[MACE-MPA-0+D3(BJ) (machine-learned potential)] InGa3Sb3As (Pm): formation energy from the elements = -0.1 eV per atom
[DFT (PBEsol)] InB4PSb3As (P1): formation energy from the elements = 0.3 eV per atom
[DFT (PBEsol)] orthorhombic Y2B3C (Imm2, no. 44): formation energy from the elements = -0.6 eV per atom
[DFT (PBEsol)] monoclinic Ba2ZnCdSn2 (C2/m, no. 12): formation energy from the elements = -0.6 eV per atom
[BEEF-vdW] cubic PdIn2 (Fm-3m, no. 225): formation energy from the elements = -0.3 eV per atom
[AM05] Ga5PAs4 (I-4m2): formation energy from the elements = -0.3 eV per atom
[r2SCAN+D3(BJ)] Sr4ZnCdP2As2 (Pm): formation energy from the elements = -1.1 eV per atom
[HSE06 hybrid DFT] tetragonal MgMoRh2 (P4/mmm, no. 123) (remark: doubtful: it includes the strain energy of another functional's geometry): formation energy from the elements = -0.4 eV per atom
[r2SCAN meta-GGA] Pb3HgSe2Te2 (P3m1): formation energy from the elements = -0.3 eV per atom
[rMS-RPBEl] tetragonal Sc2RuPd (P4/mmm, no. 123): formation energy from the elements = -0.8 eV per atom
[DFT (PBEsol)] tetragonal Ag2Cu3Zn (P4/mmm, no. 123): formation energy from the elements = 0.0 eV per atom
[HSE06+D3(BJ)] orthorhombic GaTe (Fmm2, no. 42) (remark: doubtful: it includes the strain energy of another functional's geometry): formation energy from the elements = -0.4 eV per atom [observed: GaTe (C2/m): formation enthalpy -78 kJ/mol (298 K, calorimetry)]
[PET-MAD-S 1.6 (machine-learned potential)] orthorhombic HfMo2N2 (Immm, no. 71): formation energy from the elements = -0.8 eV per atom
[r2SCAN meta-GGA] orthorhombic BeZn2O3 (Cmc21, no. 36): formation energy from the elements = -2.1 eV per atom
[MS-B86bl] trigonal SrFe2Sb2 (P-3m1, no. 164): formation energy from the elements = -0.2 eV per atom
[r2SCAN+SOC] orthorhombic HfTa3Pd2Sb6 (Fmm2, no. 42): formation energy from the elements = -0.2 eV per atom